Computed values

Task: estimate the PBEsol result for cation-deficient wurtzite Al0.75Sc0.25N with 6.25% of cation sites vacant to compensate Ge on 18.8% of cation sites (cell relaxed to zero stress, single Al24Sc12Ge9N48 SQS, all units switched together via the layered hexagonal phase) (remark: the same calculation in r2SCAN+rVV10 missed its lab check; real films switch at far lower fields).
Answer: forward-switching intrinsic E_c, from the steepest gradient of the energy–polarization path 15.7 MV/cm and E_c,int from the path's maximum slope, backward direction 16.6 MV/cm

Q: What does ωB97M-V//ωB97X-D3(BJ) give for dissociative electron capture by gaseous ZrClBr2 to give ZrClBr + Br⁻ (remark: not checked against measurements)?
A: The thermochemical onset at 0 K is 1.27 eV.

Task: estimate the RPBE result for a 5-atom aluminum nucleus on the clean ZrN(100) surface (lowest-lying isomer found, unreacted with the support) (remark: the same calculation in r2SCAN+rVV10 missed its lab check).
Answer: energy gain per atom on clustering of isolated adatoms (positive if clustering is favorable) 0.26 eV, adatom detachment energy (one atom, final state an isolated adatom) 0.05 eV, ΔE per atom relative to bulk metal 0.20 eV, E_bind per atom, free-atom reference (positive = stable) 2.96 eV and energy required to break up into separate 3- and 2-atom clusters on the surface 0.12 eV

Task: estimate the r2SCAN+rVV10 result for benzene adsorbed on bare TiN(100) (adsorbed without dissociation, 0.86/nm²).
Answer: slab deformation energy 0.04 eV, deformation energy of the adsorbate 0.00 eV, E_int between the deformed adsorbate and surface -0.82 eV and dispersion component of the adsorption energy from the nonlocal correlation functional -0.46 eV

Task: estimate the ωB97M-V//ωB97X-D3(BJ) result for the gas-phase dissociation Ru(acac)2(CO)⁻ → Ru(acac)2⁻ + CO (acac: acetylacetonato) (remark: not checked against measurements).
Answer: dissociation energy D_0 1.63 eV

Q: What does ωB97X-D3(BJ) give for gaseous BBr3(SMe2)⁻ (doublet, in loosely held pieces, anion of: tribromo(dimethyl sulfide)boron)?
A: The minimum internuclear distance r_min(B–Br) is 2.017 angstrom and the B–S interatomic distance is 1.872 angstrom.

Task: estimate the spin-polarized r2SCAN+rVV10 on geometries relaxed without spin result for a shorted capacitor of tetragonal (P4mm) PbTiO3 (001) between Pt(001) electrodes (17 cation planes thick, ending in PbO, at -3% biaxial strain, fcc Pt strained to fit the film, abrupt single-domain model) (remark: the same calculation in r2SCAN+rVV10 missed its lab check; includes any change in the interface's bonding).
Answer: switching-induced shift of the electron injection barrier (P away from minus toward the electrode) 0.79 eV

Q: What does r2SCAN + dilute-defect thermodynamics with r2SCAN vibrations give for a Co vacancy in CoSi2 (space group Fm-3m) (remark: this method missed its lab check on diffusion in compounds; the vibrations may not be converged with the k-points)?
A: The base-10 logarithm of the equilibrium number of defects per lattice site at 400 °C in the stoichiometric compound is -6.9, the log10 of the equilibrium defect concentration per lattice site at 400 °C with 0.2 at.% excess Co is -10.8 and the log10 of the equilibrium defect concentration per lattice site at 400 °C with 0.2 at.% excess Si is -4.1.